Relaxed structures from a DFT study of interstitial O near the interface of amorphous HfO2 on amorphous Al2O3

They can include metastable forms and reference structures, such as a clean host or a free molecule. Learned potentials proposed many of the starting structures, and made any amorphous part.

A periodic cell (Al52Hf40O159, charge +2), relaxed in r2SCAN:
251
Lattice="11 0 0 0 11 0 0 0 23.3476" pbc="T T T"
Al 1.512 1.892 0.005
Al 7.764 5.761 0.013
Al 3.288 7.304 0.019
O 0.761 4.618 0.11
Hf 10.974 6.667 0.165
O 2.385 0.429 0.545
Hf 4.744 2.362 0.461
O 9.704 3.105 0.526
O 3.716 5.607 0.556
Hf 1.291 9.749 0.579
O 7.097 7.286 0.682
Hf 8.227 1.852 0.958
Hf 4.538 10.06 0.987
O 1.683 7.752 1.146
O 10.025 8.311 1.08
Hf 8.038 9.025 1.075
O 4.419 7.913 1.364
O 8.665 0.028 1.621
O 7.485 5 1.611
O 1.049 2.131 1.73
O 6.326 9.93 1.815
Hf 5.35 5.921 1.867
O 5.082 3.833 1.962
O 10.206 5.795 1.975
O 4.462 1.216 2.051
Hf 0.062 3.928 2.155
O 0.691 10.05 2.463
O 3.223 10 2.486
O 7.124 1.842 2.684
Hf 2.359 0.889 2.814
O 1.635 4.514 3.072
Hf 2.89 8.031 3.075
Hf 10.624 8.357 3.123
O 8.411 9.033 3.17
O 3.908 6.329 3.345
Hf 8.395 5.311 3.364
Hf 7.413 10.932 3.435
O 9.547 3.555 3.518
O 6.582 6.497 3.515
Hf 5.325 2.699 3.688
O 1.18 7.254 3.699
O 3.515 1.901 4.176
O 9.407 6.984 4.196
O 7.09 4.008 4.372
O 8.985 0.592 4.537
O 1.291 0.94 4.502
O 4.518 4.275 4.633
Hf 2.611 5.197 4.639
Hf 7.449 7.963 4.76
O 6.366 9.782 4.762
O 3.239 8.683 4.891
O 10.745 9.161 4.977
Hf 8.418 2.554 5.071
O 6.476 1.585 5.161
Hf 10.791 0.104 5.484
O 1.921 3.547 5.593
Hf 5.705 5.59 5.684
O 7.733 6.077 5.782
O 5.741 7.616 5.882
O 1.291 6.078 6.045
Hf 4.643 9.321 6.049
O 4.2 0.307 6.097
Hf 2.644 1.664 6.142
O 10.02 5.082 6.122
Hf 10.492 7.206 6.089
O 10.3 2.122 6.199
O 8.578 8.617 6.248
O 3.785 5.934 6.451
O 1.439 0.027 6.846
O 8.075 3.181 6.929
O 4.356 2.853 7.031
Hf 0.602 4.131 7.002
Hf 5.673 1.268 7.202
O 0.886 8.233 7.311
O 9.918 10.64 7.406
O 7.738 0.827 7.539
Hf 8.406 5.117 7.509
O 6.251 5.054 7.57
Hf 7.935 9.841 7.615
Hf 2.507 6.966 7.651
O 5.884 10.132 7.714
O 1.598 2.439 7.847
O 3.671 8.707 7.836
O 9.582 6.918 7.872
Hf 9.439 1.797 8.091
O 10.05 3.815 8.431
O 1.478 5.33 8.396
Hf 0.67 9.96 8.369
O 3.872 0.797 8.68
Hf 4.869 4.045 8.667
O 6.008 2.375 8.95
O 4.042 5.969 9.3
O 0.01 0.817 9.377
O 8.439 9.246 9.396
Hf 4.297 9.917 9.411
Hf 2.211 1.673 9.636
O 8.369 5.478 9.57
O 3.161 3.551 9.697
O 2.141 10.34 9.774
O 2.033 7.341 9.886
Hf 9.43 7.302 9.878
O 0.005 8.667 9.938
O 8.877 2.161 10.012
O 5.845 8.435 10.002
Hf 2.108 5.241 10.301
O 0.782 3.727 10.539
Hf 9.581 4.031 10.534
O 5.847 10.923 10.457
O 5.588 4.001 10.804
Hf 5.604 1.876 10.885
Hf 4.66 7.079 10.881
O 10.569 6.012 10.994
Hf 7.27 9.594 11.083
O 3.715 1.52 11.245
O 3.651 8.843 11.167
Hf 10.19 0.849 11.302
Hf 1.533 8.899 11.377
O 8.413 7.856 11.515
O 1.288 1.421 11.607
O 8.247 0.264 11.775
O 3.202 5.999 11.952
O 6.202 6.442 12.045
O 10.182 2.697 12.143
O 8.251 4.384 12.063
Al 6.522 4.686 12.092
O 10.983 10.1 12.079
Al 0.895 3.153 12.229
Al 2.755 1.188 12.73
O 6.474 2.066 12.704
Al 10.757 6.25 12.767
O 1.111 7.443 12.833
Al 7.526 7.294 12.987
O 6.832 9.05 12.995
O 0.712 4.776 13.062
O 2.148 10.402 13.181
Al 8.124 1.294 13.34
O 2.272 2.889 13.36
O 4.272 0.592 13.608
O 9.086 6.284 13.558
Al 2.719 6.597 13.594
O 9.839 0.696 13.665
O 6.58 4.52 13.879
Al 0.353 10.635 13.853
Al 8.376 4.486 13.987
O 3.561 8.157 13.963
Al 5.632 1.501 14.19
Al 3.603 9.979 14.246
O 8.632 2.754 14.315
O 4.375 5.793 14.438
O 7.023 0.426 14.526
Al 1.554 4.071 14.664
O 6.758 7.244 14.727
Al 6.833 9.66 14.664
O 0.899 1.158 14.859
Al 10.246 2.078 14.886
Al 4.903 7.468 14.982
Al 5.37 4.531 15.14
O 1.973 5.821 15.055
O 10.836 9.568 15.154
O 10.849 3.779 15.286
O 5.178 9.448 15.29
O 5.221 2.709 15.431
O 8.234 9.113 15.597
O 8.434 5.142 15.791
O 3.114 10.815 15.755
Al 8.214 7.234 15.875
Al 2.211 1.333 16.029
O 2.413 3.179 15.985
O 9.995 7.016 16.173
O 9.695 1.154 16.295
Al 9.338 10.357 16.304
Al 10.26 5.128 16.406
Al 0.078 8.39 16.447
O 4.279 7.243 16.637
Al 2.328 6.222 16.793
O 5.858 4.82 16.874
Al 4.34 10.276 16.996
O 1.643 7.876 17.127
Al 5.535 2.321 17.207
Al 7.644 4.587 17.316
O 0.758 5.432 17.307
O 5.386 0.63 17.448
O 7.28 2.777 17.381
O 7.329 7.086 17.447
Al 8.565 1.595 17.534
O 10.391 9.655 17.565
O 8.046 10.921 17.574
O 2.544 1.535 17.74
Al 2.561 3.367 17.78
Al 5.589 7.551 17.772
O 9.613 4.274 17.909
O 3.216 5.129 17.904
O 5.479 9.255 17.981
O 2.944 10.078 18.177
O 4.444 3.12 18.442
Al 4.93 4.926 18.458
Al 2.136 8.649 18.641
Al 6.792 10.264 18.598
O 1.188 3.49 18.951
Al 0.167 4.968 18.968
O 9.23 1.94 19.116
O 7.625 5.03 19.062
Al 10.75 10.371 19.136
O 5.313 6.546 19.162
Al 7.959 6.917 19.215
Al 2.733 0.52 19.253
O 9.697 6.773 19.27
O 7.575 8.828 19.439
O 0.892 0.617 19.555
Al 8.847 3.747 19.569
O 0.675 8.944 19.608
O 1.13 6.212 19.884
O 3.068 7.967 19.939
O 6.767 0.382 20.064
Al 1.014 2.281 20.23
Al 10.943 7.458 20.206
O 2.768 2.006 20.335
O 5.38 4.433 20.287
Al 3.985 3.237 20.44
O 9.507 10.577 20.361
Al 8.383 1.102 20.453
O 10.277 4.195 20.536
O 3.862 10.687 20.479
Al 2.68 6.378 20.748
O 7.899 2.901 20.863
Al 5.694 6.099 20.992
O 7.252 6.963 20.966
O 3.003 4.62 21.137
Al 7.178 8.712 21.147
Al 3.978 8.963 21.147
Al 5.353 0.342 21.268
O 5.123 2.276 21.441
Al 6.456 3.493 21.608
O 5.659 9.424 21.595
O 4.327 7.035 21.725
O 10.63 8.011 21.858
Al 9.914 9.693 21.856
O 0.513 2.426 21.96
O 8.693 0.968 22.303
Al 10.375 3.907 22.357
O 6.41 5.099 22.413
O 1.894 6.533 22.381
O 8.297 9.262 22.4
O 7.4 0.667 22.708
O 9.411 5.541 22.72
O 3.153 9.1 22.807
O 0.026 10.607 22.776
Al 2.519 4.74 22.899
O 5.001 0.466 23.023
O 6.692 2.795 23.339
O 2.923 3.012 23.255

A periodic cell (Al52Hf40O159, charge -1, net moment 1 μB), relaxed in r2SCAN:
251
Lattice="11 0 0 0 11 0 0 0 23.3476" pbc="T T T"
Al 7.896 5.51 0.04
Al 3.318 7.103 0.08
O 0.807 4.497 0.152
Hf 0.067 6.559 0.198
Hf 4.7 2.151 0.407
Hf 1.218 9.468 0.399
O 9.874 2.946 0.493
O 2.437 0.151 0.593
O 3.667 5.392 0.643
Hf 8.203 1.958 0.867
O 7.827 6.973 1.008
Hf 8.029 8.955 1.032
Hf 4.731 9.769 0.97
O 10.225 8.408 1.1
O 1.749 7.546 1.187
O 7.851 4.374 1.42
O 8.562 0.034 1.494
O 4.372 7.692 1.479
O 1.081 1.933 1.736
O 5.116 3.65 1.868
O 10.29 5.726 1.998
O 4.513 1.153 2.077
Hf 0.144 3.771 2.116
O 6.364 9.775 2.067
Hf 4.908 5.64 2.281
O 1.069 9.704 2.478
O 3.589 9.949 2.641
O 7.137 1.787 2.704
Hf 2.468 0.711 2.764
O 1.717 4.429 3.006
Hf 8.411 5.221 3.091
Hf 2.712 8.201 3.134
Hf 10.563 8.216 3.119
O 8.508 9.014 3.167
O 6.582 6.353 3.372
Hf 7.469 10.901 3.42
O 9.62 3.518 3.509
Hf 5.336 2.599 3.621
O 3.675 6.503 3.573
O 1.095 7.111 3.83
O 3.516 1.901 4.153
O 9.336 6.886 4.181
O 7.151 4.012 4.33
O 4.564 4.43 4.251
O 9.04 0.613 4.513
O 1.329 0.837 4.453
Hf 2.415 5.283 4.629
Hf 7.427 7.888 4.683
O 10.739 9.146 4.933
O 6.493 9.791 4.9
Hf 8.446 2.576 5.029
O 3.055 8.758 5.013
O 6.476 1.607 5.172
Hf 10.811 0.08 5.465
O 1.869 3.55 5.568
O 5.583 7.557 5.611
Hf 5.65 5.541 5.662
O 7.612 6.153 5.887
Hf 4.607 9.306 6.025
O 4.18 0.294 6.061
Hf 2.618 1.662 6.085
O 9.975 5.074 6.128
O 1.231 6.048 6.138
Hf 10.452 7.192 6.072
O 10.323 2.119 6.214
O 8.574 8.554 6.181
O 3.739 5.813 6.471
O 1.414 0.038 6.855
O 4.355 2.866 6.92
O 8.078 3.173 6.911
Hf 0.574 4.115 7.024
Hf 5.658 1.262 7.15
O 0.877 8.217 7.323
O 9.881 10.61 7.371
O 7.707 0.81 7.511
Hf 8.363 5.119 7.496
Hf 7.891 9.82 7.505
O 6.213 5 7.555
Hf 2.494 6.949 7.698
O 5.844 10.117 7.692
O 1.611 2.451 7.835
O 3.695 8.672 7.837
O 9.573 6.913 7.866
Hf 9.394 1.793 8.07
O 10.032 3.803 8.434
O 1.465 5.31 8.435
Hf 0.614 9.944 8.358
O 3.834 0.804 8.638
Hf 4.816 4.028 8.618
O 5.954 2.363 8.91
O 4.072 5.904 9.298
O 8.341 9.226 9.312
O 10.963 0.821 9.357
Hf 4.266 9.941 9.403
O 8.34 5.486 9.549
Hf 2.19 1.651 9.6
O 3.145 3.514 9.724
O 2.103 10.341 9.738
O 2.176 7.314 9.925
Hf 9.411 7.335 9.855
O 10.955 8.703 9.924
O 8.825 2.175 9.987
O 5.77 8.456 10.004
Hf 2.132 5.233 10.32
O 5.833 10.951 10.409
Hf 9.554 4.046 10.51
O 0.739 3.779 10.554
O 5.592 3.994 10.781
Hf 5.584 1.901 10.871
Hf 4.519 7.136 10.857
O 10.524 6.051 10.991
Hf 7.229 9.604 11.036
O 3.705 1.476 11.238
O 3.618 8.953 11.218
Hf 10.164 0.84 11.282
Hf 1.5 8.897 11.348
O 8.36 7.878 11.484
O 1.26 1.443 11.576
O 8.222 0.27 11.755
O 8.228 4.427 12.035
Al 6.5 4.761 12.038
O 3.201 5.962 12.015
O 6.127 6.506 12.009
O 10.13 2.687 12.11
O 10.953 10.115 12.1
Al 0.837 3.163 12.218
Al 2.723 1.21 12.716
O 6.443 2.081 12.696
Al 10.733 6.273 12.755
O 1.102 7.451 12.823
Al 7.47 7.335 12.97
O 6.816 9.098 12.982
O 0.621 4.768 13.084
O 2.11 10.453 13.187
Al 8.1 1.336 13.317
O 2.221 2.908 13.338
O 9.059 6.33 13.537
Al 2.74 6.618 13.633
O 4.211 0.663 13.675
O 9.797 0.726 13.68
O 6.572 4.627 13.831
Al 0.315 10.666 13.863
Al 8.356 4.547 13.958
O 3.523 8.205 14.003
Al 5.604 1.555 14.211
O 8.611 2.812 14.289
Al 3.548 10.018 14.254
O 7.007 0.481 14.515
O 4.36 5.902 14.505
Al 1.511 4.073 14.661
O 6.749 7.307 14.739
Al 6.826 9.72 14.651
O 0.848 1.193 14.875
Al 10.195 2.105 14.915
Al 4.892 7.565 15.038
Al 5.396 4.655 15.122
O 1.93 5.827 15.057
O 10.816 9.624 15.199
O 5.217 2.865 15.349
O 10.822 3.797 15.331
O 5.173 9.506 15.279
O 8.216 9.179 15.602
O 8.409 5.204 15.781
O 3.009 10.74 15.777
Al 8.194 7.306 15.901
Al 2.192 1.313 16.019
O 2.401 3.178 15.961
O 9.973 7.075 16.188
O 9.611 1.196 16.32
Al 10.227 5.173 16.416
Al 9.308 10.399 16.357
Al 0.057 8.445 16.49
O 4.354 7.412 16.714
Al 2.237 6.235 16.799
O 5.871 4.909 16.873
Al 4.37 10.286 16.974
O 5.246 0.769 17.116
Al 5.498 2.428 17.108
O 1.633 7.914 17.131
O 7.239 2.836 17.335
Al 7.654 4.637 17.329
O 0.699 5.508 17.336
O 7.387 7.205 17.518
Al 8.478 1.622 17.577
O 10.345 9.678 17.624
O 8.019 10.934 17.644
O 2.497 1.532 17.718
Al 2.559 3.369 17.753
O 3.207 5.175 17.848
O 9.569 4.353 17.903
Al 5.648 7.661 17.861
O 5.599 9.392 18.058
O 3.01 10.055 18.206
O 4.426 3.178 18.392
Al 4.917 5 18.441
Al 2.145 8.646 18.668
Al 6.986 10.172 18.823
O 1.181 3.547 18.889
Al 0.159 5.049 19.018
O 9.11 2.054 19.129
O 7.627 5.114 19.065
Al 2.674 0.505 19.229
O 5.333 6.581 19.194
Al 10.696 10.371 19.23
Al 8.048 6.957 19.315
O 0.854 0.64 19.51
O 9.786 6.775 19.485
Al 8.832 3.83 19.585
O 7.766 8.815 19.631
O 0.69 8.973 19.637
O 1.169 6.229 19.943
O 3.066 7.908 19.949
O 6.736 0.476 20.079
O 2.756 2.013 20.219
Al 0.999 2.325 20.159
O 5.375 4.422 20.289
Al 3.992 3.204 20.372
Al 0.045 7.528 20.425
O 9.491 10.828 20.403
O 10.333 4.141 20.502
Al 8.293 1.302 20.572
O 3.689 10.671 20.58
Al 2.724 6.295 20.801
O 7.864 3.067 20.888
Al 5.753 6.063 21.032
O 7.301 6.923 21.027
O 3.004 4.509 21.131
Al 3.936 8.898 21.144
Al 5.268 0.31 21.199
O 5.652 9.418 21.17
O 5.064 2.201 21.387
Al 7.243 8.642 21.388
Al 6.386 3.466 21.655
O 4.331 6.915 21.743
O 0.561 2.385 21.889
O 0.113 8.055 22.117
Al 9.603 10.679 22.157
O 8.545 1.06 22.346
Al 10.464 3.817 22.334
O 1.964 6.325 22.43
O 8.546 9.306 22.417
O 6.445 5.066 22.453
O 9.535 5.42 22.663
O 3.159 8.907 22.815
Al 2.526 4.518 22.903
O 0.143 10.961 22.926
O 5.184 0.248 22.998
O 6.248 8.599 23.149
O 6.599 2.595 23.247
O 2.86 2.756 23.224
Al 1.355 1.512 23.312

A periodic cell (Al52Hf40O159, charge -1, net moment 1 μB), relaxed in r2SCAN:
251
Lattice="11 0 0 0 11 0 0 0 23.3476" pbc="T T T"
O 0.753 4.572 0.126
Hf 10.992 6.613 0.263
O 2.481 0.328 0.392
Hf 4.652 2.167 0.421
Hf 1.354 9.625 0.406
O 9.686 3.055 0.532
O 3.873 5.426 0.515
Hf 8.155 1.832 0.822
O 6.965 7.033 0.862
Hf 4.704 9.895 0.98
Hf 7.891 8.971 1.111
O 9.703 8.007 1.198
O 1.315 7.747 1.439
O 4.346 7.716 1.44
O 8.424 10.933 1.468
O 7.49 4.863 1.607
O 1.041 1.974 1.66
Hf 5.376 5.737 1.934
O 4.446 0.986 1.991
O 5.039 3.649 1.95
O 10.187 5.581 2.034
Hf 0.104 3.776 2.154
O 3.063 9.792 2.231
O 0.579 10.104 2.25
O 6.182 9.757 2.303
Hf 2.354 0.722 2.688
O 7.096 1.757 2.65
Hf 10.691 8.376 3
O 1.669 4.459 3.053
Hf 2.89 7.921 3.095
O 8.457 9.075 3.23
Hf 8.493 5.247 3.34
O 3.933 6.223 3.414
O 9.592 3.451 3.525
O 6.647 6.422 3.538
Hf 7.405 10.911 3.529
Hf 5.346 2.587 3.665
O 1.189 7.272 3.936
O 3.541 1.766 4.1
O 9.468 6.959 4.124
O 1.337 0.84 4.424
O 7.128 3.943 4.35
O 9.073 0.612 4.462
O 4.568 4.167 4.637
Hf 2.659 5.075 4.653
O 3.458 8.798 4.743
Hf 7.593 7.905 4.767
O 10.774 9.173 4.897
O 6.528 1.502 5.124
Hf 8.467 2.526 5.056
O 6.76 9.821 5.244
Hf 10.829 0.077 5.431
O 1.944 3.429 5.558
Hf 5.772 5.54 5.606
O 7.809 6.005 5.732
O 5.822 7.575 5.825
O 10.086 4.982 6.003
Hf 10.644 7.148 5.957
O 4.266 0.247 6.092
Hf 2.682 1.568 6.084
O 1.38 5.936 6.092
Hf 4.734 9.259 6.124
O 10.354 2.088 6.198
O 8.772 8.402 6.293
O 3.859 5.899 6.438
O 1.47 10.981 6.802
O 8.12 3.139 6.92
O 4.394 2.797 7.005
Hf 0.643 4.065 6.99
Hf 5.704 1.229 7.209
O 1.004 8.189 7.242
O 9.926 10.588 7.339
Hf 8.494 5.081 7.441
Hf 7.922 9.8 7.396
O 7.766 0.793 7.486
O 6.31 4.995 7.495
Hf 2.571 6.885 7.692
O 1.643 2.379 7.826
O 9.813 6.746 7.83
O 3.725 8.656 7.832
O 5.883 10.127 7.806
Hf 9.458 1.754 8.065
Hf 0.66 9.899 8.314
O 10.097 3.784 8.401
O 1.542 5.253 8.412
Hf 4.929 4.022 8.619
O 3.891 0.785 8.684
O 6.04 2.336 8.945
O 8.339 9.152 9.221
O 10.991 0.773 9.342
O 4.136 5.885 9.284
Hf 4.295 9.921 9.434
O 8.365 5.467 9.491
Hf 2.224 1.636 9.607
O 3.219 3.483 9.684
O 2.125 10.316 9.716
Hf 9.44 7.3 9.773
O 2.227 7.27 9.919
O 10.992 8.666 9.869
O 8.879 2.169 9.963
O 5.779 8.438 10.022
Hf 2.201 5.182 10.296
Hf 9.576 4.048 10.491
O 5.825 10.922 10.489
O 0.787 3.767 10.552
O 5.619 3.986 10.776
Hf 5.578 1.882 10.885
Hf 4.524 7.122 10.864
O 10.518 6.032 10.971
Hf 7.281 9.576 10.986
O 3.614 8.933 11.235
Hf 10.184 0.838 11.266
O 3.699 1.483 11.264
Hf 1.501 8.873 11.325
O 8.389 7.848 11.434
O 1.265 1.437 11.58
O 8.244 0.265 11.722
O 8.244 4.429 12.016
Al 6.518 4.758 12.031
O 3.211 5.93 12.019
O 6.14 6.499 12.005
O 10.138 2.692 12.089
O 10.963 10.098 12.079
Al 0.841 3.162 12.223
Al 2.717 1.211 12.737
O 6.448 2.075 12.697
Al 10.727 6.263 12.73
O 1.102 7.434 12.8
Al 7.497 7.334 12.938
O 6.876 9.093 12.952
O 0.6 4.759 13.099
O 2.102 10.468 13.21
Al 8.105 1.327 13.296
O 2.207 2.906 13.359
O 9.058 6.329 13.529
Al 2.731 6.609 13.63
O 4.206 0.673 13.696
O 9.803 0.732 13.662
O 6.577 4.627 13.823
Al 0.307 10.666 13.857
Al 8.36 4.55 13.957
O 3.498 8.204 14.005
Al 5.612 1.551 14.219
O 8.612 2.813 14.272
Al 3.539 10.023 14.269
O 7.016 0.469 14.502
O 4.352 5.902 14.498
Al 6.822 9.703 14.624
Al 1.486 4.08 14.674
O 6.74 7.324 14.725
O 0.824 1.199 14.899
Al 10.18 2.108 14.925
Al 4.878 7.57 15.025
Al 5.397 4.659 15.111
O 1.91 5.837 15.068
O 5.161 9.514 15.248
O 10.791 9.632 15.188
O 5.229 2.872 15.347
O 10.801 3.809 15.365
O 8.188 9.187 15.627
O 8.383 5.214 15.788
O 2.995 10.752 15.797
Al 8.175 7.313 15.897
Al 2.169 1.327 16.034
O 2.379 3.195 15.977
O 9.95 7.091 16.181
O 9.56 1.212 16.324
Al 10.196 5.192 16.434
Al 9.259 10.418 16.379
Al 0.029 8.465 16.478
O 4.341 7.419 16.701
Al 2.192 6.265 16.806
O 5.837 4.92 16.877
Al 4.35 10.312 16.988
O 5.217 0.798 17.124
Al 5.471 2.46 17.119
O 1.609 7.953 17.137
O 7.212 2.876 17.397
Al 7.621 4.702 17.368
O 0.648 5.571 17.376
O 7.382 7.182 17.523
Al 8.449 1.647 17.604
O 10.33 9.699 17.621
O 2.411 1.558 17.741
O 7.997 10.953 17.688
Al 2.49 3.396 17.773
Al 5.641 7.669 17.836
O 9.509 4.413 17.933
O 3.142 5.211 17.871
O 5.592 9.401 18.018
O 2.99 10.099 18.244
O 4.35 3.193 18.366
Al 4.848 5.008 18.418
Al 2.101 8.693 18.673
O 1.092 3.608 18.905
Al 6.939 10.182 18.859
O 9.132 2.08 19.147
Al 0.089 5.138 19.066
O 7.591 5.158 19.137
O 5.313 6.588 19.163
Al 10.657 10.396 19.225
Al 2.609 0.563 19.257
Al 8.036 7.006 19.356
O 0.791 0.68 19.536
O 9.774 6.814 19.508
Al 8.787 3.852 19.608
O 7.743 8.825 19.647
O 0.653 9.009 19.664
O 3.016 7.956 19.96
O 6.716 0.554 20.059
O 1.109 6.268 20.06
O 2.666 2.095 20.239
Al 0.901 2.378 20.16
O 5.321 4.413 20.237
Al 3.914 3.264 20.412
O 9.444 10.802 20.4
Al 10.996 7.59 20.488
Al 8.295 1.295 20.568
O 10.246 4.234 20.551
O 3.601 10.775 20.62
Al 2.686 6.368 20.842
O 7.839 3.046 20.905
Al 5.765 6.048 20.93
O 5.608 9.491 20.961
O 7.268 6.971 21.09
Al 3.918 9.009 21.075
Al 5.246 0.339 21.162
O 2.958 4.599 21.163
O 4.992 2.241 21.426
Al 7.132 8.707 21.429
Al 6.35 3.442 21.648
O 4.393 6.953 21.651
O 0.45 2.455 21.896
Al 9.588 10.595 22.149
O 0.054 8.101 22.191
O 8.531 1.003 22.34
Al 10.357 3.899 22.373
O 6.384 5.042 22.385
O 8.489 9.274 22.468
O 2.044 6.474 22.573
O 9.4 5.516 22.742
O 3.235 8.934 22.801
Al 2.527 4.626 22.947
O 0.144 10.942 22.86
O 5.258 0.291 22.966
Al 1.352 1.627 23.232
O 2.838 2.871 23.235
O 6.196 8.793 23.192
O 6.58 2.657 23.302
Al 7.741 5.639 23.341
Al 3.599 7.131 23.266
